When initially bare Al(110), after adsorbing 13.3 I per nm² (0.90 nm² cell) is calculated with r2SCAN+rVV10 (remark: a rebuilt layer, which a real surface needn't reach; this method missed its lab check on level shifts), the vacuum level relative to the Fermi level is 3.95 eV and the Φ(modified) − Φ(unmodified) is -0.23 eV.

We ran PBEsol ΔSCF on r2SCAN+rVV10 geometries on a Ti atom (bonded to 4 F, and to Ru of the surface) of intact adsorbed TiF4 on bare RuAl(110) (coverage 1.00 per nm²) (remark: not checked against measurements; less sure for a transition metal in a compound) and found that its titanium 2p3/2 core-electron binding energy shift (ΔCEBE) from Ti bonded to 4 F in gaseous TiF4, after addition of the work function of the surface without adsorbate is -6.64 eV.

We ran ωB97M-V//ωB97X-D3(BJ) on gaseous TaEtCl (name: chloro(ethyl)tantalum) (remark: a ground state's spin is unsure) and found that its cation energy change on optimisation from the neutral molecule's geometry (cation isomerises) is -0.40 eV and its E(anion, optimized) − E(anion, neutral geometry) is 0.00 eV.

When the step BF* + H* → HF* + B* on the (211) facet of Rh is calculated with optB88-vdW//rev-vdW-DF2 (remark: the same calculation in rev-vdW-DF2 missed its lab check), the E_a relative to separately adsorbed reactants is 1.93 eV.

When the aqueous cleavage of the Si-O bond of Si(OH)2(O⁻)-OSiH3 (a cluster model of SiO2 in an alkali) by water (helped by H3PO4) (3 extra explicit H2O, [etchant] = 1 M, associative pathway) is calculated with LC-ωPBE-D3(BJ)/SMD//B3LYP-D4 (remark: this method missed its lab check), the largest free energy barrier at 25 °C measured from the reactants or any preceding minimum is 57.9 kJ/mol and the lg(k/s⁻¹) per bond from Eyring theory at 25 °C and c(etchant) = 1 mol/L is 2.6.

When MoO2Cl2 on chlorinated r-TiO2(110) with terminal and bridging Cl densities of 2.6 and 2.6 nm⁻² (non-dissociative adsorption, θ = 0.87 nm⁻²) is calculated with RPBE-D3//r2SCAN+rVV10 (remark: not checked against measurements; depends on the slab's thickness), the energy of adsorption, negative when adsorption is favorable is -1.13 eV.

We ran PBE0-D3(BJ)//ωB97X-D3(BJ) on the reactant complex of the gas-phase oxidative addition Ir(EtCp) + CH3OH → IrH(CH3O)(EtCp) (S = 1) (remark: not checked against measurements; strong spin-orbit coupling is left out) and found that its H_rel (298 K, separated reactants as zero) is -98.1 kJ/mol.

When the reaction pyridine → C5H4N* + H* (by C-H scission) on clean Pt(111) surface (1.07 nm² supercell) is calculated with RPBE//r2SCAN+rVV10 (remark: not checked against measurements; its electronic state is in doubt), the final-state energy with products adsorbed, relative to reactants at infinite separation is -0.49 eV.

When Al on Hf's site in monoclinic HfO2 [P21/c] (net spin 1 μB at charge 0 and 0 μB at charge -1) is calculated with r2SCAN (remark: the same atoms are lower as another defect; this method missed its lab check), the trap level E_t − E_v (0/1−) is 0.20 eV and the trap depth E_c − E_t (0/1−) is 4.39 eV.

When hfac adsorbed on Al-terminated θ-CuAl2(001) (hfac: hexafluoroacetylacetonate) is calculated with optB88-vdW//rev-vdW-DF2 (remark: the same calculation in rev-vdW-DF2 missed its lab check; the surface itself rearranges), the formation energy with H2O(g), CH4(g), HF(g) and H2(g) as reference species is 5.64 eV.

We ran ωB97M-V//ωB97X-D3(BJ) on the reaction SiCl2(AsH3)⁺(g) → SiCl(AsH3)⁺(g) + Cl(g) (remark: not checked against measurements) and found that its 0 K dissociation energy is 2.73 eV.

When the point defect As_{O} in alpha-alumina is calculated with r2SCAN with HSE06 band edges (remark: this method missed its lab check on levels), the zero-phonon energy for hole capture at a centre of charge -1 is 4.83 eV, the lattice relaxation energy for hole capture by the -1 charge state is 1.16 eV, the mean phonon energy of the q → q + 1 hole-capture transition with q = -1 is 85 meV, the HR factor S, lower limit (h⁺ capture, charge state -1) is 13.7, the classical NMP hole-capture barrier (initial charge state -1) is 2.88 eV and the photoluminescence linewidth at 300 K for recombination of a valence-band hole with the defect in charge state -1 is 0.77 eV.

We ran r2SCAN+rVV10 on an unsupported (100) nanosheet comprising 7 cationic layers of m-Hf0.5Zr0.5O2 (P21/c) (alternating Hf/Zr atomic layers, clean surfaces) (remark: not checked against measurements) and found that its cation Bader charge averaged over cation layer 7 (layer 1 at the face with the higher vacuum level) is 2.58 e.

We ran r2SCAN ΔSCF on r2SCAN+rVV10 geometries on a Cl atom (bonded to Mo, and to Ga of the surface; accepting an H bond from O) of intact adsorbed MoO2Cl2 on amorphous InGaZnO4 bearing 6.9 OH groups per square nanometer (surface coverage 0.86 nm⁻²) (remark: not checked against measurements; one small patch, and a learned potential made the glass; the surface is metastable, as it has a lower form; partly dissociated, with a bond stretched by over 18%; at best metastable, as a reacted form is lower; a bond of the surface opens) and found that its Cl 2p3/2 core-electron binding energy shift (ΔCEBE) relative to Cl bound to Mo in an isolated MoO2Cl2 molecule is -2.93 eV, its initial-state contribution to the chlorine 2p3/2 chemical shift from chlorine bonded to molybdenum in MoO2Cl2 vapour is -1.74 eV and its final-state contribution to the Cl 2p3/2 core-level shift relative to Cl bonded to Mo in gas-phase MoO2Cl2 is -1.19 eV.

When an In atom (bonded to 6 O; 3.68 Å from the defect) at an O vacancy (charge +2; the missing O was bonded to 1 In, 2 Ga and 1 Zn; nearest metals Zn at 2.0 Å, In at 2.1 Å, Ga at 2.2 Å, Ga at 2.3 Å and In at 3.7 Å) in amorphous 3:1:2 indium-gallium-zinc oxide is calculated with HSE06 on r2SCAN geometries (remark: such values missed their lab check, which had only other elements; a learned potential made the glass; includes a lasting rearrangement of the glass), the C_Q(¹¹⁵In) is 205 MHz.

When columnar-ordered In-substituted wurtzite AlN (In on 8.33% of cation sites, filled columns parallel to the c axis) (Al44In4N48 supercell, zero stress, monodomain) is calculated with r2SCAN+rVV10, the clamped-ion contribution to the piezoelectric constant e33 is -0.47 C m⁻², the ion-relaxation contribution to e33 is 1.91 C m⁻² and the unrelaxed-ion elastic constant C33 is 464 GPa.

When hydrogen trapped by the carbon vacancy in Ti2AlC [P6_3/mmc, #194] (H coordinated by 6 Ti) is calculated with r2SCAN, the minimum H-Ti distance is 2.18 angstrom and the d(H–V_C) with the vacancy at the nearest ideal C site is 0.00 angstrom.

When the breaking of the P–O linkage by the HF2⁻ ion in water for phosphosilicate glass modeled as the PO(OH)2-OPO(OH)2 cluster (3 extra explicit H2O, [etchant] = 1 M, associative pathway) is calculated with LC-ωPBE-D3(BJ)/SMD//B3LYP-D4 (remark: this method missed its lab check; the change with temperature is unreliable), the lg(k/s⁻¹) per bond from Eyring theory at 80 °C and c(etchant) = 1 mol/L is -0.4.

When Cl adatom on amorphous Ta2O5 with 4.7 OH/nm² (coverage of 0.79 nm⁻²) is calculated with r2SCAN+rVV10 (remark: one small patch, and a learned potential made the glass; the surface is metastable, as it has a lower form), the surface deformation energy is 2.70 eV, the interaction energy of the deformed adsorbate and surface is -3.66 eV, the non-local dispersion part of the adsorption energy is -0.09 eV, the change in vibrational zero-point energy (ZPE) due to adsorption is 0.03 eV and the highest harmonic wavenumber of the adsorbate is 281 1/cm.

When the removal of one surface atom as NO(g) on TiN(100) slab, initially bare, with O surface coverage of 5.6 atoms per square nanometre (0.71 nm² surface cell) is calculated with RPBE//r2SCAN+rVV10 (remark: not checked against measurements; a rebuilt layer, which a real surface needn't reach; an upper bound), the ΔE_rem (minimum over sites found, any ligands supplied by the surface) is 5.10 eV.

When vacancy-mediated migration of Al in niobium nitride (NbN) [P-6m2, #187] (occupying the N lattice site, associated with a missing N atom) is calculated with r2SCAN, the Q_Bader(Al), lowest-energy state is 1.32 e, the μ(Al) in the lowest-energy state is 0.0 μ_B, the relaxation volume Ω_rel of the lowest-energy state is 12.9 Å^3, the shortest Al–Nb interatomic distance in the most stable configuration is 2.35 angstrom and the shortest Al–N interatomic distance in the most stable configuration is 2.93 angstrom.

We ran r2SCAN on a Zn atom (bonded to 4 O at 1.91 to 2.05 Å) in amorphous 2:2:1 indium-gallium-zinc oxide (pristine structure from quench run 4) (remark: such values missed their lab check; a learned potential made the glass) and found that its electric quadrupole interaction constant C_Q(⁶⁷Zn) is -17.6 MHz and its η (EFG) is 0.63.

We ran harmonic transition-state theory on rev-vdW-DF2 on the reaction CO2* → CO* + O* on Al/Ni-terminated NiAl(110) precovered with 4.3 CO per nm² (surface cell area 0.94 nm²) (remark: this method missed its lab check on clean surfaces' barriers; the saddle is mainly another motion than the bond's breaking) and found that its log10 k_f(200 °C) in s⁻¹ is 7.8, its log10 k_f(300 °C) in s⁻¹ is 8.7, its log10 k_f(400 °C) in s⁻¹ is 9.3 and its log10 of the reverse rate constant in s⁻¹ at 300 °C, per site at unit coverages is -0.2.

We ran r2SCAN on an N DB with three Ga back bonds near the Si<sub>3</sub>N<sub>4</sub>/(1-100) GaN interface (1.0 Å into the GaN from interface 2, total charge 0, reaction: N• + H2 → N-H + H) (remark: one path at one site in one model; the start was held apart, and is no minimum; not checked against measurements) and found that its energy change from the isolated neutral dangling bond and gaseous H2 to the initial state is 1.02 eV.

When Al(CH3CH(CH2)CH3)3* + TiI4* → Al(CH3CH(CH2)CH3)3I* + TiI3* on the Al-terminated Al3Ti(110) surface is calculated with harmonic transition-state theory on r2SCAN+rVV10//rev-vdW-DF2 (remark: the same calculation in rev-vdW-DF2 missed its lab check on barriers; may include the slab's own magnetism), the log10(k_f/s⁻¹) at 200 °C, per site at unit coverages is 9.9, the log10(k_f/s⁻¹) at 300 °C, per site at unit coverages is 10.4, the log10(k_f/s⁻¹) at 400 °C, per site at unit coverages is 10.8 and the log10 of the reverse rate constant in s⁻¹ at 300 °C, per site at unit coverages is 10.2.

When the gas-phase reaction Mg(OtBu)2 → Mg(OH)(OtBu) + Me2C=CH2 is calculated with transition-state theory on ωB97M(2)//PBE0-D3(BJ) (remark: not checked against measurements), the log10 k_uni (s⁻¹) in the high-pressure limit at 200 °C is -15.0, the log10 k_uni (s⁻¹) in the high-pressure limit at 300 °C is -9.8 and the log10 k_uni (s⁻¹) in the high-pressure limit at 400 °C is -6.1.

When the Ge(GeH3)(SiH3)(OH)-SiH3 + H2O2 reaction in water (Ge–Si bond oxidation, cluster model of SiGe) (3 more waters included explicitly, 1 mol dm⁻³ etchant, oxidation proceeds stepwise) is calculated with ωB97M-V/SMD//B3LYP-D4 (remark: this method missed its lab check; no saddle was found, so a constrained structure stands in for it), the relative electronic energy of TS2 (Ge-Si scission, separated reactants as zero) is 0.0 kJ/mol.

When an isolated system of one neutral arsenic atom and one neutral antimony atom (most stable electronic state found, E = 0 for the dissociated atoms) is calculated with scalar-relativistic PBE0 (remark: not checked against measurements), the E_int at R = 2.2 Å is -3.029 eV.

We ran ωB97X-D3(BJ) on gaseous TaH2Cl2⁻ (triplet, anion of: dichlorodihydridotantalum) and found that its distance from central Ta to ligand H is 1.810 angstrom, its distance from central Ta to ligand Cl is 2.391 angstrom, its Cl–Ta–Cl valence angle is 114 °, its θ(Cl–Ta–H) is 110 ° and its H–Ta–H valence angle is 103 °.

When the first transition state in the aqueous cleavage of the Ti-N bond of Ti(OOH)(OH)2-NHTi(OH)3 (a cluster model of titanium nitride in peroxide) by HF2⁻ (3 further explicit waters, etchant at 1 mol/L, a path on which the metal first binds the new group; at this point: Ti-F forms and H transfer) is calculated with B3LYP-D4/C-PCM, the d(Ti–N) for the bond to the leaving group is 2.072 angstrom, the imaginary frequency (absolute value) is 62 1/cm, the Ti···F distance for the bond being formed is 2.931 angstrom and the bond angle between the attacking and departing groups is 67 °.

We ran transition-state theory on optB88-vdW//r2SCAN+rVV10 (no better than guessing on published processes) on the initial uptake of Mo(C6H6)2 with no inhibitor on bare Mo(110) versus amorphous SiO2 with 4.1 OH per nm² (precursor at 10 Pa) (remark: r2SCAN+rVV10 missed its lab check on sticking probabilities; first steps on ideal surfaces, not a film's selectivity; one patch of a glass that a learned potential made; the limits are for a further step that takes 1 s or no time; the slab has a lower form; this approach missed its lab check on selectivity; uptake on Mo(110) may be too high; uptake on SiO2 may be too low) and found that its lower bound on the orders of magnitude by which uptake is faster on Mo(110) than on SiO2 at 150 °C is 0.0, its lower bound on the orders of magnitude by which uptake is faster on Mo(110) than on SiO2 at 250 °C is 0.5, its lower bound on the orders of magnitude by which uptake is faster on Mo(110) than on SiO2 at 350 °C is 1.0, its log10(uptake rate on Mo(110) / uptake rate on SiO2) at 150 °C, upper limit is 3.4, its log10(uptake rate on Mo(110) / uptake rate on SiO2) at 250 °C, upper limit is 6.2 and its log10(uptake rate on Mo(110) / uptake rate on SiO2) at 350 °C, upper limit is 8.1.

We ran scalar-relativistic r2SCAN on an isolated pair of neutral Cu and La atoms (lowest electronic state found, relative to the separate atoms) (remark: not checked against measurements) and found that its E_int at R = 0.3 Å is 9718.1 eV, its E_int at R = 0.35 Å is 6536.9 eV, its E_int at R = 0.4 Å is 4560.5 eV, its E_int at R = 0.45 Å is 3192.2 eV, its E_int at R = 0.5 Å is 2282.4 eV and its E_int at R = 0.6 Å is 1256.4 eV.